{"formula": "Si–N bond cleavage by F⁻ in the silicon nitride cluster model Si(NH2)(OH)2-NH2 in aqueous solution", "case": "3 additional explicit water molecules, 1 M etchant, associative mechanism", "xc": "LC-ωPBE-D3(BJ)/SMD//B3LYP-D4", "remark": "this method missed its lab check; ωB97M-V's Si-N barriers are far below those from measured etch rates", "Gibbs energy barrier at 25 °C (largest rise from the reactants or any minimum reached first) [kJ/mol]": 65.8, "log10 of the Eyring rate per bond in s⁻¹ (25 °C, 1 mol/L of etchant)": 1.3}
{"formula": "HF2⁻-induced splitting of the Ti–N bond in the oxidized titanium nitride surface model Ti(OH)3-NH2 under aqueous conditions", "case": "3 additional explicit water molecules, 1 M etchant, pathway in which the metal first binds the incoming group", "xc": "r2SCAN-D4/SMD//B3LYP-D4", "remark": "this method missed its lab check; the metal has fewer neighbors than in many solids, so may react far more easily than its film; the metal may hold too few waters; ωB97M-V's barriers on metals are below measured ones", "Gibbs energy barrier at 25 °C (largest rise from the reactants or any minimum reached first) [kJ/mol]": 22.3, "log10 of the Eyring rate per bond in s⁻¹ (25 °C, 1 mol/L of etchant)": 8.9}
{"formula": "Si-O scission by HF2⁻ (aqueous, HSQ cluster model SiH(OH)2-OSiH3)", "case": "3 additional explicit water molecules, 1 M etchant, associative mechanism", "xc": "ωB97M-V/C-PCM//B3LYP-D4", "remark": "this method missed its lab check", "Gibbs energy barrier at 25 °C (largest rise from the reactants or any minimum reached first) [kJ/mol]": 40.4, "log10 of the Eyring rate per bond in s⁻¹ (25 °C, 1 mol/L of etchant)": 5.7}
{"formula": "aqueous cleavage of the Hf-O bond of Hf(OH)3-OTi(OH)3 (a cluster model of doped or mixed HfO2) by HF2⁻", "case": "3 additional explicit water molecules, 1 M etchant, pathway in which the metal first binds the incoming group", "xc": "PBE0-D3(BJ)/SMD//B3LYP-D4", "remark": "this method missed its lab check; another path, with a much lower barrier, may be taken instead; the metal has fewer neighbors than in many solids, so may react far more easily than its film; the metal may hold too few waters; ωB97M-V's barriers on metals are below measured ones; forms with a further bridge, which can be much lower, were left out", "Gibbs energy barrier at 25 °C (largest rise from the reactants or any minimum reached first) [kJ/mol]": 63.5, "log10 of the Eyring rate per bond in s⁻¹ (25 °C, 1 mol/L of etchant)": 1.7}
{"formula": "the aqueous cleavage of the Si-N bond of Si(OH)3-NHCH3 (a cluster model of SiCN) by HF", "case": "3 further explicit waters, etchant at 1 mol/L, associative path", "xc": "ωB97M-V/C-PCM//B3LYP-D4", "remark": "this method missed its lab check; ωB97M-V's Si-N barriers are far below those from measured etch rates", "Gibbs energy barrier at 25 °C (largest rise from the reactants or any minimum reached first) [kJ/mol]": 20.2, "log10 of the Eyring rate per bond in s⁻¹ (25 °C, 1 mol/L of etchant)": 9.3}
{"formula": "aqueous cleavage of the Si-N bond of Si(NHSiH3)3-NH2 (a cluster model of silicon nitride) by NH2OH (by its O)", "case": "3 additional explicit water molecules, 1 M etchant, associative mechanism", "xc": "r2SCAN-D4/SMD//B3LYP-D4", "remark": "this method missed its lab check; ωB97M-V's Si-N barriers are far below those from measured etch rates", "Gibbs energy barrier at 25 °C (largest rise from the reactants or any minimum reached first) [kJ/mol]": 60.6, "log10 of the Eyring rate per bond in s⁻¹ (25 °C, 1 mol/L of etchant)": 2.2}
{"formula": "aqueous-phase reaction of HF with Si(SiH3)(OH)2-SiH3 (Si cluster model) that breaks the Si-Si bond", "case": "3 additional explicit water molecules, 1 M etchant, associative mechanism", "xc": "r2SCAN-D4/SMD//B3LYP-D4", "remark": "this method missed its lab check", "Gibbs energy barrier at 25 °C (largest rise from the reactants or any minimum reached first) [kJ/mol]": 69.5, "log10 of the Eyring rate per bond in s⁻¹ (25 °C, 1 mol/L of etchant)": 0.6}
{"formula": "Ta–O bond cleavage in TaO(OH)2-OTaO(OH)2 (a cluster model of Ta2O5) by HF together with H3O⁺ in aqueous solution", "case": "explicit solvation by 3 further H2O, 1 mol/L etchant with its constituents already together, a pathway other than the lowest identified, initiated by coordination of the new group to the metal", "xc": "ωB97M-V/SMD//B3LYP-D4", "remark": "this method missed its lab check; the metal has fewer neighbors than in many solids, so may react far more easily than its film; the metal may hold too few waters; ωB97M-V's barriers on metals are below measured ones; forms with a further bridge, which can be much lower, were left out", "Gibbs energy barrier at 25 °C (largest rise from the reactants or any minimum reached first) [kJ/mol]": 77.7}
{"formula": "the aqueous cleavage of the Si-N bond of Si(NH2)2-NH in the ring Si(NH2)2NH(SiH2NH) (a cluster model of silicon nitride) by water (helped by H3PO4)", "case": "3 further explicit waters, etchant at 1 mol/L, an alternative to the lowest path found, associative path", "xc": "ωB97M-V/C-PCM//B3LYP-D4", "remark": "this method missed its lab check; ωB97M-V's Si-N barriers are far below those from measured etch rates", "Gibbs energy barrier at 25 °C (largest rise from the reactants or any minimum reached first) [kJ/mol]": 21.7}
{"formula": "Si–N scission of a water-solvated silicon nitride cluster (Si(NHSiH3)(NH2)2-NH2) by HF in combination with the H3O⁺ cation", "case": "1 M pre-complexed etchant, +3 explicit H2O, associative route", "xc": "ωB97M-V/C-PCM//B3LYP-D4", "remark": "this method missed its lab check; ωB97M-V's Si-N barriers are far below those from measured etch rates", "Gibbs energy barrier at 25 °C (largest rise from the reactants or any minimum reached first) [kJ/mol]": 31.8, "log10 of the Eyring rate per bond in s⁻¹ (25 °C, 1 mol/L of preassociated etchant)": 7.2}
{"formula": "aqueous Si-Si bond oxidation reaction SiH2(SiH3)-SiH3 + HOCl (cluster model of silicon)", "case": "concerted oxidation with 3 additional explicit waters, etchant concentration 1 mol L⁻¹", "xc": "ωB97M-V/SMD//B3LYP-D4", "remark": "this method missed its lab check", "Gibbs energy barrier at 25 °C (largest rise from the reactants or any minimum reached first) [kJ/mol]": 113.8, "log10 of the Eyring rate per bond in s⁻¹ (25 °C, 1 mol/L of etchant)": -7.1, "log10 of the second-order Eyring rate constant per bond in L mol⁻¹ s⁻¹ (25 °C, dilute limit)": -7.1}
{"formula": "the aqueous cleavage of the Si-N bond of Si(NHSiH3)2F-NHSiH3 (a cluster model of silicon nitride) by water", "case": "3 further explicit waters, in pure water, an alternative to the lowest path found, associative path", "xc": "DLPNO-CCSD(T)/CBS//B3LYP-D4 plus ωB97M-V/SMD solvation", "remark": "this method missed its lab check; ωB97M-V's Si-N barriers are far below those from measured etch rates", "Gibbs energy barrier at 25 °C (largest rise from the reactants or any minimum reached first) [kJ/mol]": 82.0}
{"formula": "reaction in which H2O2 in water oxidizes the aluminum–antimony bond of the AlSb model cluster Al(OH)2(H2O)-SbH2", "case": "3 addl. explicit H2O, 1 M etchant, alt. path (not lowest found), stepwise oxidation", "xc": "LC-ωPBE-D3(BJ)/SMD//B3LYP-D4", "remark": "this method missed its lab check; the metal has fewer neighbors than in many solids, so may react far more easily than its film; the metal may hold too few waters; ωB97M-V's barriers on metals are below measured ones", "Gibbs energy barrier at 25 °C (largest rise from the reactants or any minimum reached first) [kJ/mol]": 84.7}
{"formula": "breaking of the In-P bond in a cluster model of InP, In(OH)2(H2O)-PH2, on reaction with HF in the aqueous phase", "case": "no further explicit waters, etchant at 1 mol/L, a path on which the metal first binds the new group", "xc": "ωB97M-V/C-PCM//B3LYP-D4", "remark": "this method missed its lab check; the metal has fewer neighbors than in many solids, so may react far more easily than its film; the metal may hold too few waters; ωB97M-V's barriers on metals are below measured ones", "Gibbs energy barrier at 25 °C (largest rise from the reactants or any minimum reached first, even off the path) [kJ/mol]": 115.3, "log10 of the Eyring rate per bond in s⁻¹ (25 °C, 1 mol/L of etchant)": -7.4}
{"formula": "reaction GeH2(GeH3)-GeH3 + OH⁻ (Ge-Ge cleavage, aqueous, Ge cluster model)", "case": "3 extra explicit H2O, [etchant] = 1 M, direct route, no adduct", "xc": "ωB97M-V/SMD//B3LYP-D4", "remark": "this method missed its lab check; ωB97M-V's barriers for Ge and SiGe are far above those from measured etch rates", "Gibbs energy barrier at 25 °C (largest rise from the reactants or any minimum reached first) [kJ/mol]": 110.6, "log10 of the Eyring rate per bond in s⁻¹ (25 °C, 1 mol/L of etchant)": -6.6, "log10 of the second-order Eyring rate constant per bond in L mol⁻¹ s⁻¹ (25 °C, dilute limit)": -6.6}
{"formula": "the aqueous cleavage of the Si-O bond of Si(OSiH3)F2-OSiH3 (a cluster model of SiO2) by F⁻", "case": "3 further explicit waters, etchant at 1 mol/L, associative path", "xc": "LC-ωPBE-D3(BJ)/SMD//B3LYP-D4", "remark": "this method missed its lab check", "Gibbs energy barrier at 25 °C (largest rise from the reactants or any minimum reached first) [kJ/mol]": 51.9, "log10 of the Eyring rate per bond in s⁻¹ (25 °C, 1 mol/L of etchant)": 3.7}
{"formula": "hydrolysis of the Si–O bond in SiH2(OSiH3)–OSiH3 (hydrogen silsesquioxane cluster model) in water", "case": "in neat water with 3 additional explicit waters, associative route", "xc": "PBE0-D3(BJ)/SMD//B3LYP-D4", "remark": "this method missed its lab check", "Gibbs energy barrier at 25 °C (largest rise from the reactants or any minimum reached first) [kJ/mol]": 69.0, "log10 of the Eyring rate per bond in s⁻¹ (25 °C, in pure water)": 0.7}
{"formula": "aqueous cleavage of the In-O bond of In(OH)2(H2O)-OGa(OH)2(H2O) (a cluster model of an oxide of In, Ga, Zn or Sn, such as IGZO or ITO) by HCl", "case": "with 3 extra waters treated explicitly, 1 mol L⁻¹ preassembled etchant, metal first coordinates the incoming group", "xc": "ωB97M-V/C-PCM//B3LYP-D4", "remark": "this method missed its lab check; the metal has fewer neighbors than in many solids, so may react far more easily than its film; the metal may hold too few waters; ωB97M-V's barriers on metals are below measured ones; forms with a further bridge, which can be much lower, were left out", "Gibbs energy barrier at 25 °C (largest rise from the reactants or any minimum reached first) [kJ/mol]": 46.4, "log10 of the Eyring rate per bond in s⁻¹ (25 °C, 1 mol/L of preassociated etchant)": 4.7}
{"formula": "the aqueous cleavage of the Si-O bond of Si(OSiH3)2(OCH3)-OSiH3 (a cluster model of SiO2) by HF with H3O⁺", "case": "3 further explicit waters, etchant at 1 mol/L, its parts already together, associative path", "xc": "PBE0-D3(BJ)/SMD//B3LYP-D4", "remark": "this method missed its lab check", "Gibbs energy barrier at 25 °C (largest rise from the reactants or any minimum reached first) [kJ/mol]": 70.2, "log10 of the Eyring rate per bond in s⁻¹ (25 °C, 1 mol/L of preassociated etchant)": 0.5}
{"formula": "oxidation of the Ge–Sn bond in the GeSn cluster model GeH3-SnH3 by HO2⁻ in water", "case": "3 addl. explicit H2O, 1 M etchant, alt. path (not lowest found), stepwise oxidation", "xc": "ωB97M-V/SMD//B3LYP-D4", "remark": "this method missed its lab check", "Gibbs energy barrier at 25 °C (largest rise from the reactants or any minimum reached first) [kJ/mol]": 108.1}
{"formula": "OH⁻-induced splitting of the Ti–N bond in the oxidized titanium nitride surface model Ti(OH)3-NHTi(OH)3 under aqueous conditions", "case": "hydrolysis in 1 M etchant with 3 extra explicit solvent waters", "xc": "ωB97M-V/SMD//B3LYP-D4", "remark": "this method missed its lab check; the metal has fewer neighbors than in many solids, so may react far more easily than its film; the metal may hold too few waters; ωB97M-V's barriers on metals are below measured ones; forms with a further bridge, which can be much lower, were left out", "Gibbs energy barrier at 25 °C (largest rise from the reactants or any minimum reached first) [kJ/mol]": 14.7, "log10 of the Eyring rate per bond in s⁻¹ (25 °C, 1 mol/L of etchant)": 10.2}
{"formula": "Si-O bond-breaking step in wet etching of low-k SiCOH (modeled by the Si(OSiH3)2(CH3)-OSiH3 cluster) by H2SO4 in water", "case": "1 M pre-complexed etchant, +3 explicit H2O, associative route", "xc": "PBE0-D3(BJ)/SMD//B3LYP-D4", "remark": "this method missed its lab check", "Gibbs energy barrier at 25 °C (largest rise from the reactants or any minimum reached first) [kJ/mol]": 88.4, "log10 of the Eyring rate per bond in s⁻¹ (25 °C, 1 mol/L of preassociated etchant)": -2.7}
{"formula": "aqueous oxidation of the Si-Si bond of Si(SiH3)2(OH)-SiH3 (a cluster model of silicon) by H2O2 with H3O⁺", "case": "+3 explicit H2O, [preassociated etchant] = 1 M, one-step oxidation", "xc": "LC-ωPBE-D3(BJ)/SMD//B3LYP-D4", "remark": "this method missed its lab check", "Gibbs energy barrier at 25 °C (largest rise from the reactants or any minimum reached first) [kJ/mol]": 139.5, "log10 of the Eyring rate per bond in s⁻¹ (25 °C, 1 mol/L of preassociated etchant)": -11.6}
{"formula": "the aqueous cleavage of the Si-O bond of SiF3-OGe(OH)3 (a cluster model of SiGe's oxide) by OH⁻", "case": "3 further explicit waters, etchant at 1 mol/L, an alternative to the lowest path found, associative path", "xc": "ωB97M-V/C-PCM//B3LYP-D4", "remark": "this method missed its lab check", "Gibbs energy barrier at 25 °C (largest rise from the reactants or any minimum reached first) [kJ/mol]": 95.4}
{"formula": "the aqueous cleavage of the Zr-O bond of Zr(OH)2F-OZr(OH)3 (a cluster model of ZrO2) by HF", "case": "3 further explicit waters, etchant at 1 mol/L, a path on which the metal first binds the new group", "xc": "LC-ωPBE-D3(BJ)/SMD//B3LYP-D4", "remark": "this method missed its lab check; another path, with a much lower barrier, may be taken instead; the metal has fewer neighbors than in many solids, so may react far more easily than its film; the metal may hold too few waters; ωB97M-V's barriers on metals are below measured ones; forms with a further bridge, which can be much lower, were left out", "Gibbs energy barrier at 25 °C (largest rise from the reactants or any minimum reached first) [kJ/mol]": 36.1, "log10 of the Eyring rate per bond in s⁻¹ (25 °C, 1 mol/L of etchant)": 6.5}
{"formula": "Si–O bond cleavage in SiF3-OSiH3 (SiO2 cluster model) by two HF molecules in aqueous solution", "case": "with 3 extra waters treated explicitly, 1 mol L⁻¹ preassembled etchant, via an associative path other than the lowest path identified", "xc": "DLPNO-CCSD(T)/CBS//B3LYP-D4 plus ωB97M-V/SMD solvation", "remark": "this method missed its lab check", "Gibbs energy barrier at 25 °C (largest rise from the reactants or any minimum reached first) [kJ/mol]": 52.4}
{"formula": "aqueous oxidation of the Si-H bond of Si(SiH3)(NH2)(OH)-H (a cluster model of silicon with nitrogen) by H2O2", "case": "stepwise oxidation mechanism, 3 additional explicit waters, etchant concentration 1 mol/L", "xc": "PBE0-D3(BJ)/SMD//B3LYP-D4", "remark": "this method missed its lab check; probably overstates the barrier, as another protonated group would leave first", "Gibbs energy barrier at 25 °C (largest rise from the reactants or any minimum reached first) [kJ/mol]": 68.4, "log10 of the Eyring rate per bond in s⁻¹ (25 °C, 1 mol/L of etchant)": 0.8}
{"formula": "aqueous cleavage of the Si-O bond of C6H18O3Si3 (SMILES C[Si]1(C)O[Si](C)(C)[O:2][Si:1](C)(C)O1, between its mapped atoms) by acid hydrolysis with H3O⁺", "case": "3 additional explicit water molecules, 1 M etchant, associative mechanism", "xc": "PBE0-D3(BJ)/SMD//B3LYP-D4", "remark": "this method missed its lab check; probably too high, as the hydronium must stay beside the bond", "Gibbs energy barrier at 25 °C (largest rise from the reactants or any minimum reached first) [kJ/mol]": 93.7, "log10 of the Eyring rate per bond in s⁻¹ (25 °C, 1 mol/L of etchant)": -3.6}
{"formula": "OH⁻-induced Si–C bond scission in SiF3–CH3 (low-k OSG cluster model) in aqueous solution", "case": "explicit solvation by 4 further H2O, 1 mol dm⁻³ etchant, associative mechanism as an alternative to the lowest route found", "xc": "DLPNO-CCSD(T)/CBS//B3LYP-D4 plus ωB97M-V/SMD solvation", "remark": "this method missed its lab check", "Gibbs energy barrier at 25 °C (largest rise from the reactants or any minimum reached first) [kJ/mol]": 144.3}
{"formula": "aqueous cleavage of the Si-C bond of Si(OH)3-C≡CH (a cluster model of a low-k film, as made or after a plasma) by water", "case": "in neat water with 3 additional explicit waters, associative route", "xc": "ωB97M-V/SMD//B3LYP-D4", "remark": "this method missed its lab check", "Gibbs energy barrier at 25 °C (largest rise from the reactants or any minimum reached first) [kJ/mol]": 102.0, "log10 of the Eyring rate per bond in s⁻¹ (25 °C, in pure water)": -5.1}
{"formula": "rupture of the Si–N linkage upon HF2⁻ attack on Si(NH2)3–N(SiH3)2 (a molecular model of silicon nitride) in aqueous media", "case": "explicit solvation by 3 further H2O, 1 mol dm⁻³ etchant, associative mechanism as an alternative to the lowest route found", "xc": "LC-ωPBE-D3(BJ)/SMD//B3LYP-D4", "remark": "this method missed its lab check; ωB97M-V's Si-N barriers are far below those from measured etch rates", "Gibbs energy barrier at 25 °C (largest rise from the reactants or any minimum reached first) [kJ/mol]": 86.1}
{"formula": "OH⁻-induced splitting of InCl2(H2O)-PH2 (InP model cluster) at its In–P bond under aqueous conditions", "case": "hydrolysis in 1 M etchant with 3 extra explicit solvent waters", "xc": "r2SCAN-D4/SMD//B3LYP-D4", "remark": "this method missed its lab check; the metal has fewer neighbors than in many solids, so may react far more easily than its film; the metal may hold too few waters; ωB97M-V's barriers on metals are below measured ones", "Gibbs energy barrier at 25 °C (largest rise from the reactants or any minimum reached first) [kJ/mol]": 82.7, "log10 of the Eyring rate per bond in s⁻¹ (25 °C, 1 mol/L of etchant)": -1.7}